Computed values

compound, method, remark, result
gas-phase reaction SiCl2(OH)2 → SiCl2(OH) + OH, PBE0-D3(BJ), not checked against measurements, BDE at 298 K 528.1 kJ/mol; entropy change of the reaction at 298 K and 1 bar 172 J/(mol K)
gas-phase reaction TeHMe → TeMe + H, r2SCAN-D4//PBE0-D3(BJ), spin-orbit coupling is treated only roughly, BDE at 298 K 261.2 kJ/mol